Simulation summary

EAM (force field) predicts that tetragonal ZrNi6Al (space group P4/mmm) has a C44 of 67.68 GPa, a ν (Hill average) of 0.335, a polycrystalline longitudinal elastic wave velocity v_l of 4.886 km/s, an isotropic aggregate V_S of 2.436 km/s and a Debye characteristic temperature from elastic data of 350.8 K.
SevenNet-l3i5 (machine-learned potential) gives tetragonal MgLa2GaN (space group P4/mmm) a C44 of 34.12 GPa, a ν (Hill average) of 0.322, a polycrystalline longitudinal elastic wave velocity v_l of 4.337 km/s, an isotropic aggregate V_S of 2.220 km/s and a Debye characteristic temperature from elastic data of 260.8 K.
PET-OMat-S (machine-learned potential) predicts that hexagonal ZrNiGe (space group P63mc) has a C44 of 97.14 GPa, a ν (Hill average) of 0.255, a polycrystalline longitudinal elastic wave velocity v_l of 5.694 km/s, an isotropic aggregate V_S of 3.264 km/s and a Debye characteristic temperature from elastic data of 427.7 K.
GFN1-xTB (tight binding) predicts that rhombohedral In2Al3P2As3 (space group R3m) has a C44 of 6.18 GPa, a ν (Hill average) of 0.394, a calculated Vickers hardness (empirical relation) of 2.197 GPa, a polycrystalline longitudinal elastic wave velocity v_l of 4.441 km/s, an isotropic aggregate V_S of 1.855 km/s and a Debye characteristic temperature from elastic data of 218.2 K.
PET-MAD-S 1.6 (machine-learned potential) predicts that CuAuZnGeTe4 (space group I-4) has a C44 of 25.19 GPa, a ν (Hill average) of 0.343, a polycrystalline longitudinal elastic wave velocity v_l of 3.428 km/s, an isotropic aggregate V_S of 1.675 km/s and a Debye characteristic temperature from elastic data of 183.2 K.
MACE-MPA-0 (machine-learned potential) predicts that tetragonal ScTaAg8 (space group P4/m) has a C44 of 50.17 GPa, a ν (Hill average) of 0.346, a polycrystalline longitudinal elastic wave velocity v_l of 3.823 km/s, an isotropic aggregate V_S of 1.855 km/s and a Debye characteristic temperature from elastic data of 237.2 K.
PET-OMat-S (machine-learned potential) gives hexagonal Ti4CuGaN2 (space group P-6m2) a C44 of 72.05 GPa, a ν (Hill average) of 0.265, a polycrystalline longitudinal elastic wave velocity v_l of 6.705 km/s, an isotropic aggregate V_S of 3.792 km/s and a Debye characteristic temperature from elastic data of 535.6 K.
PET-OMat-S (machine-learned potential) predicts that AlIrZn2 (space group I-4m2) has a C44 of 80.81 GPa, a ν (Hill average) of 0.325, a polycrystalline longitudinal elastic wave velocity v_l of 4.707 km/s, an isotropic aggregate V_S of 2.398 km/s and a Debye characteristic temperature from elastic data of 330.6 K.
MACE-MPA-0 (machine-learned potential) predicts that trigonal SrYZn2Si2 (space group P-3m1) has a C44 of 41.38 GPa, a ν (Hill average) of 0.212, a polycrystalline longitudinal elastic wave velocity v_l of 5.185 km/s, an isotropic aggregate V_S of 3.135 km/s and a Debye characteristic temperature from elastic data of 369.8 K.
SevenNet-l3i5 (machine-learned potential) gives tetragonal Sr2ZnO2Cl2 (space group I4/mmm) a C44 of 24.74 GPa, a ν (Hill average) of 0.270, a polycrystalline longitudinal elastic wave velocity v_l of 4.632 km/s, an isotropic aggregate V_S of 2.600 km/s and a Debye characteristic temperature from elastic data of 325.0 K.
PET-OMat-S (machine-learned potential) gives hexagonal PtZn2Al (space group P63/mmc) a C44 of 33.66 GPa, a ν (Hill average) of 0.327, a polycrystalline longitudinal elastic wave velocity v_l of 4.417 km/s, an isotropic aggregate V_S of 2.238 km/s and a Debye characteristic temperature from elastic data of 297.0 K.
PET-OMAD-S+D3(BJ) (machine-learned potential) gives YAgSe2 (space group P-3m1) a C44 of 22.51 GPa, a ν (Hill average) of 0.334, a polycrystalline longitudinal elastic wave velocity v_l of 3.949 km/s, an isotropic aggregate V_S of 1.973 km/s and a Debye characteristic temperature from elastic data of 235.2 K.
PET-OMAD-S (machine-learned potential) gives hexagonal VSe (space group P-6m2) a C44 of 117.7 GPa, a ν (Hill average) of 0.237, a polycrystalline longitudinal elastic wave velocity v_l of 6.110 km/s, an isotropic aggregate V_S of 3.587 km/s and a Debye characteristic temperature from elastic data of 481.8 K.
EAM (force field) predicts that tetragonal WCu4Al3 (space group P4/mmm) has a C44 of 57.17 GPa, a ν (Hill average) of 0.367, a polycrystalline longitudinal elastic wave velocity v_l of 4.495 km/s, an isotropic aggregate V_S of 2.059 km/s and a Debye characteristic temperature from elastic data of 284.4 K.
PET-OMat-S+D3(BJ) (machine-learned potential) gives trigonal MgHg5Se4Te2 (space group P31m) a C44 of 9.66 GPa, a ν (Hill average) of 0.379, a polycrystalline longitudinal elastic wave velocity v_l of 2.874 km/s, an isotropic aggregate V_S of 1.268 km/s and a Debye characteristic temperature from elastic data of 136.1 K.
DFT-PBEsol gives tetragonal Ba3HgN2O (space group P4/mmm) a C44 of 24.10 GPa, a ν (Hill average) of 0.280, a polycrystalline longitudinal elastic wave velocity v_l of 3.875 km/s, an isotropic aggregate V_S of 2.141 km/s and a Debye characteristic temperature from elastic data of 252.1 K.